Computed values

C6H10Br4FeN2 [P21/m] | r2SCAN+rVV10 | average N Bader charge -1.31 e | average H Bader charge 0.16 e | average Fe Bader charge 1.30 e | average C Bader charge 0.33 e | average Br Bader charge -0.57 e
HfRuTi [Amm2] | r2SCAN meta-GGA | intraband plasma frequency 3.67 eV | square root of the mean-square Fermi velocity 3.52 ×10⁵ m/s | ρ_0λ product 14.0 ×10⁻¹⁶ Ω m² | lowest Drude plasma frequency 3.24 eV | maximum plasma energy ħω_p 4.12 eV | figure of merit ρλ along the optimal transport axis 10.7 ×10⁻¹⁶ Ω m²
CrO4RbSr [P21/m] | r2SCAN+U shifted to the HSE06 gap | calculated optical absorption onset relative to E_g 0.25 eV | direct absorption edge (α = 10 μm⁻¹) 5.08 eV | α_dir(589 nm) 0.00 per μm | ideal PCE at 0.5 μm absorber thickness (direct transitions only) 6.1 %
Au3F9Pd [Cc] | r2SCAN meta-GGA | calculated E_gap with SO coupling 0.00 eV
FO5V3 [P-1] | r2SCAN+U | E_form -2.57 eV atom⁻¹
Fe2O6Pt [Pnnm] | r2SCAN+U | K/G 1.79 | longitudinal wave velocity 5.51 km/s | v_t 3.12 km/s | average sound speed v_avg 3.47 km/s | θ_D 467 K | κ_min 1.3 W/mK
CuHf2Nb [P4/mmm] | r2SCAN meta-GGA | intraband plasma frequency 5.28 eV | square root of the mean-square Fermi velocity 4.36 ×10⁵ m/s | ρ_0λ product 8.10 ×10⁻¹⁶ Ω m² | lowest Drude plasma frequency 4.31 eV | maximum plasma energy ħω_p 5.71 eV | figure of merit ρλ along the optimal transport axis 6.97 ×10⁻¹⁶ Ω m²
CeCs2Se4Th [P2/m] | r2SCAN+rVV10 | electric field gradient V_zz at Th 8.10 ×10²¹ V/m² | asymmetry parameter η of the Th EFG tensor 0.52 | Th quadrupolar coupling constant C_Q (absolute value) 609 MHz | position of the highest-frequency peak in the thorium NQR spectrum 174 MHz
C15H11Br2MnN3 [C2/c] | r2SCAN + SOC | magnetocrystalline anisotropy coefficient 0.070 MJ/m³ | anisotropy energy E_ani 0.16 meV per magnetic atom
Nd2(C3H2O6)3·6H2O [R32] | r2SCAN+rVV10 | shear modulus 14.8 GPa | Young's modulus of elasticity 39.5 GPa | negative ratio of transverse to axial strain 0.33 | mass density 2.37 g/cm^3 | B 38.2 GPa | universal anisotropy 2.1
Ir5LaSi2 [Immm] | r2SCAN meta-GGA | average Bader volume of La 18.9 Å3 | average Bader volume of Ir 19.0 Å3 | average Bader volume of Si 8.1 Å3
Au9Sn2Sr3 [Immm] | r2SCAN meta-GGA | average Bader volume of Sr 18.5 Å3 | average Bader volume of Au 24.8 Å3 | average Bader volume of Sn 21.9 Å3
TiPdSb [F-43m] | r2SCAN meta-GGA | average volume per atom 20.1 Å³ per atom
CaCu2La [Amm2] | r2SCAN meta-GGA (remark: metallic, and in good metals electrons carry most of the heat) | K/G 3.38 | longitudinal wave velocity 3.41 km/s | v_t 1.57 km/s | average sound speed v_avg 1.77 km/s | θ_D 182 K | κ_min 0.43 W/mK
Sc5Mg4 [I4/mmm] | r2SCAN meta-GGA | electronic density of states at the Fermi level N(E_F) 0.92 per eV per atom
CeMg3 [Fm-3m] | r2SCAN meta-GGA | average Ce Bader charge 0.46 e | average Mg Bader charge -0.15 e